DFT results

At the r²SCAN level, an O atom (bonded to 2 In and 2 Zn; 3.35 Å from the defect) at interstitial H (charge +1; as a hydroxyl; nearest metals Zn at 2.3 Å, Zn at 2.4 Å, Zn at 2.6 Å, Zn at 2.6 Å and Zn at 2.6 Å) in amorphous InZnO_x (In/Zn = 1/2) (remark: not checked against measurements; a learned potential made the glass; without the cell's charged background, about 0.2 eV higher per unit of positive charge; with the core hole its sign may differ) shows an initial-state O 1s core-level binding energy shift relative to the O average in the defect-free film of 0.41 eV and an initial-state O 1s core-level binding energy shift relative to the same atom in the defect-free structure of 0.12 eV.
At the r²SCAN level, an O atom (bonded to 2 Ga and 1 Zn; 3.65 Å from the defect) at interstitial H (charge -1; as H on metal; nearest metals Zn at 1.7 Å, Ga at 1.7 Å, Ga at 2.6 Å, Ga at 2.6 Å and Ga at 3.3 Å) in amorphous GaZnO_x (Ga/Zn = 5/1) (remark: not checked against measurements; a learned potential made the glass; usually not the lowest form at this charge; without the cell's charged background, about 0.2 eV higher per unit of positive charge; with the core hole its sign may differ) shows an initial-state O 1s core-level binding energy shift relative to the O average in the defect-free film of -0.10 eV and an initial-state O 1s core-level binding energy shift relative to the same atom in the defect-free structure of -0.25 eV.
According to r²SCAN, an O atom (bonded to 3 Ga; 3.00 Å from the defect) at interstitial H (charge -1; as a hydroxyl; nearest metals Ga at 2.6 Å, In at 2.7 Å, Ga at 2.8 Å, Ga at 2.9 Å and Ga at 3.2 Å) in amorphous InGaO_x (In/Ga = 1/5) (remark: not checked against measurements; a learned potential made the glass; metals trap two of the electrons, and in HSE06 such forms are almost never as stable as charge +1; includes a lasting rearrangement of the glass; without the cell's charged background, about 0.2 eV higher per unit of positive charge; with the core hole its sign may differ) has an initial-state O 1s core-level binding energy shift relative to the O average in the defect-free film of -0.03 eV and an initial-state O 1s core-level binding energy shift relative to the same atom in the defect-free structure of 0.24 eV.
At the r²SCAN level, an O atom (bonded to 1 In, 1 Ga and 1 Zn; 3.59 Å from the defect) at an O vacancy (charge 0; the missing O was bonded to 1 Ga and 2 Zn; nearest metals Zn at 1.6 Å, Ga at 1.6 Å, Zn at 2.1 Å, Zn at 3.3 Å and Ga at 3.3 Å) in amorphous mixed oxide of indium, gallium and zinc in the atomic proportions 1:1:2 (remark: not checked against measurements; a learned potential made the glass; includes a lasting rearrangement of the glass; with the core hole its sign may differ) shows an initial-state O 1s core-level binding energy shift relative to the O average in the defect-free film of -0.03 eV and an initial-state O 1s core-level binding energy shift relative to the same atom in the defect-free structure of -0.25 eV.
According to r²SCAN, an O atom (bonded to 2 In and 2 Zn; 3.13 Å from the defect) at an O vacancy (charge +2; the missing O was bonded to 2 In and 2 Zn; nearest metals Zn at 2.3 Å, Zn at 2.4 Å, In at 2.5 Å, In at 2.6 Å and Zn at 2.9 Å) in amorphous InZnO_x (In/Zn = 1/3) (remark: not checked against measurements; a learned potential made the glass; without the cell's charged background, about 0.2 eV higher per unit of positive charge; with the core hole its sign may differ) has an initial-state O 1s core-level binding energy shift relative to the O average in the defect-free film of 0.33 eV and an initial-state O 1s core-level binding energy shift relative to the same atom in the defect-free structure of 0.38 eV.
At the r²SCAN level, an O atom (bonded to 1 In, 1 Ga and 1 Zn; 2.51 Å from the defect) at an O vacancy holding one H (charge -1; as H on metal; the missing O was bonded to 1 In, 1 Ga and 1 Zn; nearest metals Ga at 1.6 Å, In at 1.9 Å, Zn at 1.9 Å, Ga at 3.2 Å and In at 3.5 Å) in amorphous InGaZnO4 generated with a cooling rate of 3 K/ps (remark: not checked against measurements; a learned potential made the glass; metals trap two of the electrons, and in HSE06 such forms are almost never as stable as charge +1; includes a lasting rearrangement of the glass; without the cell's charged background, about 0.2 eV higher per unit of positive charge; with the core hole its sign may differ) shows an initial-state O 1s core-level binding energy shift relative to the O average in the defect-free film of -0.16 eV and an initial-state O 1s core-level binding energy shift relative to the same atom in the defect-free structure of 0.02 eV.
At the r²SCAN level, an O atom (bonded to 2 In and 2 Ga; 3.92 Å from the defect) at an O vacancy holding one H (charge +1; as H on metal; the missing O was bonded to 2 In and 2 Ga; nearest metals Ga at 1.8 Å, Ga at 2.1 Å, In at 2.5 Å, In at 2.6 Å and In at 3.6 Å) in amorphous mixed oxide of indium, gallium and zinc in the atomic proportions 3:2:1 (remark: not checked against measurements; a learned potential made the glass; without the cell's charged background, about 0.2 eV higher per unit of positive charge; with the core hole its sign may differ) shows an initial-state O 1s core-level binding energy shift relative to the O average in the defect-free film of 0.43 eV and an initial-state O 1s core-level binding energy shift relative to the same atom in the defect-free structure of 0.08 eV.
According to r²SCAN, an O atom (bonded to 4 Zn; 3.47 Å from the defect) at an O vacancy (charge +2; the missing O was bonded to 2 In and 1 Zn; nearest metals Zn at 2.3 Å, In at 2.3 Å, In at 2.8 Å, In at 3.1 Å and In at 3.2 Å) in amorphous mixed oxide of indium, gallium and zinc in the atomic proportions 2:1:3 (remark: not checked against measurements; a learned potential made the glass; without the cell's charged background, about 0.2 eV higher per unit of positive charge; with the core hole its sign may differ) has an initial-state O 1s core-level binding energy shift relative to the O average in the defect-free film of -0.59 eV and an initial-state O 1s core-level binding energy shift relative to the same atom in the defect-free structure of -0.08 eV.
At the r²SCAN level, an O atom (bonded to 2 In and 2 Ga; to 2 In and 1 Ga without the defect; 3.94 Å from the defect) at an O vacancy holding one H (charge -1; as H on metal; the missing O was bonded to 2 In and 1 Ga; nearest metals Ga at 1.8 Å, In at 2.0 Å, In at 2.4 Å, In at 3.4 Å and In at 3.5 Å) in amorphous InGaO_x (In/Ga = 2/1) (remark: not checked against measurements; a learned potential made the glass; it may ionize in a larger cell; metals trap two of the electrons, and in HSE06 such forms are almost never as stable as charge +1; includes a lasting rearrangement of the glass; without the cell's charged background, about 0.2 eV higher per unit of positive charge; with the core hole its sign may differ) shows an initial-state O 1s core-level binding energy shift relative to the O average in the defect-free film of 0.29 eV and an initial-state O 1s core-level binding energy shift relative to the same atom in the defect-free structure of 0.24 eV.
At the r²SCAN level, an O atom (bonded to 2 Ga and 1 Zn; 3.72 Å from the defect) at interstitial H (charge +1; as a hydroxyl; nearest metals Ga at 2.4 Å, Ga at 2.5 Å, Zn at 2.5 Å, Ga at 2.6 Å and Ga at 3.4 Å) in amorphous GaZnO_x (Ga/Zn = 2/1) (remark: not checked against measurements; a learned potential made the glass; includes a lasting rearrangement of the glass; without the cell's charged background, about 0.2 eV higher per unit of positive charge; with the core hole its sign may differ) shows an initial-state O 1s core-level binding energy shift relative to the O average in the defect-free film of 0.65 eV and an initial-state O 1s core-level binding energy shift relative to the same atom in the defect-free structure of 0.89 eV.
According to r²SCAN, an O atom (bonded to 4 Zn; 2.67 Å from the defect) at an O vacancy (charge +2; the missing O was bonded to 4 Zn; nearest metals Zn at 1.9 Å, Zn at 1.9 Å, Zn at 2.1 Å, Zn at 2.3 Å and Zn at 3.4 Å) in amorphous InZnO_x (In/Zn = 1/5) (remark: not checked against measurements; a learned potential made the glass; includes a lasting rearrangement of the glass; without the cell's charged background, about 0.2 eV higher per unit of positive charge; with the core hole its sign may differ) has an initial-state O 1s core-level binding energy shift relative to the O average in the defect-free film of -0.06 eV and an initial-state O 1s core-level binding energy shift relative to the same atom in the defect-free structure of 0.34 eV.
At the r²SCAN level, an O atom (bonded to 4 In; to 3 In without the defect; 2.79 Å from the defect) at interstitial H (charge -1; as H on metal; nearest metals In at 1.9 Å, In at 2.0 Å, Zn at 2.7 Å, In at 3.2 Å and In at 3.4 Å) in amorphous InZnO_x (In/Zn = 5/1) (remark: not checked against measurements; a learned potential made the glass; usually not the lowest form at this charge; without the cell's charged background, about 0.2 eV higher per unit of positive charge; with the core hole its sign may differ) shows an initial-state O 1s core-level binding energy shift relative to the O average in the defect-free film of -0.06 eV and an initial-state O 1s core-level binding energy shift relative to the same atom in the defect-free structure of 0.11 eV.
According to r²SCAN, an O atom (bonded to 1 In, 1 Ga and 1 Zn; 3.33 Å from the defect) at interstitial H (charge -1; as H on metal; nearest metals Ga at 1.7 Å, In at 1.9 Å, In at 2.3 Å, Zn at 3.2 Å and Ga at 3.5 Å) in amorphous In-Ga-Zn oxide (In:Ga:Zn = 3:1:2) (remark: not checked against measurements; a learned potential made the glass; usually not the lowest form at this charge; without the cell's charged background, about 0.2 eV higher per unit of positive charge; with the core hole its sign may differ) has an initial-state O 1s core-level binding energy shift relative to the O average in the defect-free film of -0.08 eV and an initial-state O 1s core-level binding energy shift relative to the same atom in the defect-free structure of -0.29 eV.
At the r²SCAN level, an O atom (bonded to 1 Ga and 2 Zn; 3.09 Å from the defect) at an O vacancy (charge 0; the missing O was bonded to 1 Ga and 3 Zn; nearest metals Zn at 1.4 Å, Zn at 1.8 Å, Zn at 1.9 Å, Ga at 3.0 Å and Zn at 3.4 Å) in amorphous Ga-Zn oxide (Ga:Zn = 1:5) (remark: not checked against measurements; a learned potential made the glass; includes a lasting rearrangement of the glass; with the core hole its sign may differ) shows an initial-state O 1s core-level binding energy shift relative to the O average in the defect-free film of -0.20 eV and an initial-state O 1s core-level binding energy shift relative to the same atom in the defect-free structure of 0.10 eV.
At the r²SCAN level, an O atom (bonded to 2 Ga and 1 Zn; 3.32 Å from the defect) at an O vacancy with one H 2.0 Å away (charge -1; as H on metal; the missing O was bonded to 1 In and 2 Ga; the metals nearest to the vacant site are In at 1.5 Å, Ga at 2.0 Å, Ga at 2.6 Å, Zn at 3.3 Å and Ga at 3.4 Å) in amorphous In-Ga-Zn oxide (In:Ga:Zn = 2:3:1) (remark: not checked against measurements; a learned potential made the glass; it may ionize in a larger cell; metals trap two of the electrons, and in HSE06 such forms are almost never as stable as charge +1; without the cell's charged background, about 0.2 eV higher per unit of positive charge; with the core hole its sign may differ) shows an initial-state O 1s core-level binding energy shift relative to the O average in the defect-free film of -0.36 eV and an initial-state O 1s core-level binding energy shift relative to the same atom in the defect-free structure of -0.01 eV.
At the r²SCAN level, an O atom (bonded to 1 In, 1 Ga and 1 Zn; 3.77 Å from the defect) at an O vacancy (charge 0; the missing O was bonded to 2 In and 2 Zn; nearest metals In at 1.8 Å, In at 1.9 Å, Zn at 2.0 Å, Zn at 2.6 Å and Ga at 3.7 Å) in amorphous mixed oxide of indium, gallium and zinc in the atomic proportions 5:1:6 (remark: not checked against measurements; a learned potential made the glass; with the core hole its sign may differ) shows an initial-state O 1s core-level binding energy shift relative to the O average in the defect-free film of -0.11 eV and an initial-state O 1s core-level binding energy shift relative to the same atom in the defect-free structure of 0.02 eV.
According to r²SCAN, an O atom (bonded to 2 In and 2 Zn; 3.05 Å from the defect) at an O vacancy holding two H (charge +2; as one H on metal and a hydroxyl; the missing O was bonded to 2 In and 2 Zn; nearest metals In at 1.9 Å, Zn at 2.1 Å, Zn at 2.2 Å, In at 2.6 Å and Zn at 3.7 Å) in amorphous mixed oxide of indium, gallium and zinc in the atomic proportions 5:1:3 (remark: not checked against measurements; a learned potential made the glass; without the cell's charged background, about 0.2 eV higher per unit of positive charge; with the core hole its sign may differ) has an initial-state O 1s core-level binding energy shift relative to the O average in the defect-free film of 0.41 eV and an initial-state O 1s core-level binding energy shift relative to the same atom in the defect-free structure of -0.01 eV.
At the r²SCAN level, an O atom (bonded to 2 Ga and 1 Zn; 3.83 Å from the defect) at an O vacancy (charge +2; the missing O was bonded to 4 Zn; nearest metals Zn at 2.2 Å, Zn at 2.6 Å, Zn at 2.8 Å, Ga at 3.1 Å and Zn at 3.3 Å) in amorphous Ga-Zn oxide (Ga:Zn = 1:2) (remark: not checked against measurements; a learned potential made the glass; includes a lasting rearrangement of the glass; without the cell's charged background, about 0.2 eV higher per unit of positive charge; with the core hole its sign may differ) shows an initial-state O 1s core-level binding energy shift relative to the O average in the defect-free film of 0.06 eV and an initial-state O 1s core-level binding energy shift relative to the same atom in the defect-free structure of 0.01 eV.
According to r²SCAN, an O atom (bonded to 2 In and 1 Ga; 2.83 Å from the defect) at interstitial H (charge -1; as H on metal; nearest metals Ga at 1.6 Å, Ga at 2.0 Å, Ga at 2.9 Å, Ga at 3.0 Å and In at 3.1 Å) in amorphous InGaO_x (In/Ga = 1/2) (remark: not checked against measurements; a learned potential made the glass; usually not the lowest form at this charge; without the cell's charged background, about 0.2 eV higher per unit of positive charge; with the core hole its sign may differ) has an initial-state O 1s core-level binding energy shift relative to the O average in the defect-free film of -0.56 eV and an initial-state O 1s core-level binding energy shift relative to the same atom in the defect-free structure of -0.01 eV.
According to r²SCAN, an O atom (bonded to 2 In and 1 Ga; 3.11 Å from the defect) at an O vacancy holding one H (charge +1; as H on metal; the missing O was bonded to 3 In and 1 Ga; nearest metals Ga at 1.8 Å, In at 2.2 Å, In at 2.5 Å, In at 2.8 Å and In at 3.6 Å) in amorphous mixed oxide of indium, gallium and zinc in the atomic proportions 10:1:1 (remark: not checked against measurements; a learned potential made the glass; the structure isn't a minimum in HSE06; without the cell's charged background, about 0.2 eV higher per unit of positive charge; with the core hole its sign may differ) has an initial-state O 1s core-level binding energy shift relative to the O average in the defect-free film of -0.20 eV and an initial-state O 1s core-level binding energy shift relative to the same atom in the defect-free structure of -0.02 eV.
At the r²SCAN level, an O atom (bonded to 2 In and 2 Zn; 2.51 Å from the defect) at interstitial H (charge -1; as a hydroxyl; nearest metals Zn at 2.5 Å, Zn at 2.6 Å, Zn at 2.6 Å, In at 2.7 Å and In at 2.8 Å) in amorphous InZnO_x (In/Zn = 2/1) (remark: not checked against measurements; a learned potential made the glass; it may ionize in a larger cell; metals trap two of the electrons, and in HSE06 such forms are almost never as stable as charge +1; without the cell's charged background, about 0.2 eV higher per unit of positive charge; with the core hole its sign may differ) shows an initial-state O 1s core-level binding energy shift relative to the O average in the defect-free film of 0.15 eV and an initial-state O 1s core-level binding energy shift relative to the same atom in the defect-free structure of -0.12 eV.
At the r²SCAN level, an O atom (bonded to 2 In and 1 Ga; 2.93 Å from the defect) at an O vacancy (charge 0; the missing O was bonded to 2 Ga and 1 Zn; nearest metals Ga at 1.6 Å, Zn at 1.7 Å, Ga at 2.2 Å, Ga at 2.6 Å and In at 3.3 Å) in amorphous mixed oxide of indium, gallium and zinc in the atomic proportions 1:4:1 (remark: not checked against measurements; a learned potential made the glass; with the core hole its sign may differ) shows an initial-state O 1s core-level binding energy shift relative to the O average in the defect-free film of 0.36 eV and an initial-state O 1s core-level binding energy shift relative to the same atom in the defect-free structure of 0.23 eV.
At the r²SCAN level, an O atom (bonded to 2 In and 2 Zn; 3.07 Å from the defect) at an O vacancy holding two H (charge 0; as two H on metals; the missing O was bonded to 1 In, 1 Ga and 2 Zn; nearest metals Ga at 1.8 Å, Zn at 2.1 Å, In at 2.4 Å, Zn at 2.6 Å and Ga at 3.3 Å) in amorphous In-Ga-Zn oxide (In:Ga:Zn = 1:1:4) (remark: not checked against measurements; a learned potential made the glass; with the core hole its sign may differ) shows an initial-state O 1s core-level binding energy shift relative to the O average in the defect-free film of 0.04 eV and an initial-state O 1s core-level binding energy shift relative to the same atom in the defect-free structure of 0.04 eV.
According to r²SCAN, an O atom (bonded to 4 In; 2.56 Å from the defect) at an O vacancy with one H 3.2 Å away (charge -1; as H on metal; the missing O was bonded to 1 In and 2 Ga; the metals nearest to the vacant site are In at 1.7 Å, Ga at 1.7 Å, Ga at 2.2 Å, Ga at 2.6 Å and Ga at 3.5 Å) in amorphous InGaO_x (In/Ga = 1/1) (remark: not checked against measurements; a learned potential made the glass; metals trap two of the electrons, and in HSE06 such forms are almost never as stable as charge +1; includes a lasting rearrangement of the glass; without the cell's charged background, about 0.2 eV higher per unit of positive charge; with the core hole its sign may differ) has an initial-state O 1s core-level binding energy shift relative to the O average in the defect-free film of -0.35 eV and an initial-state O 1s core-level binding energy shift relative to the same atom in the defect-free structure of -0.13 eV.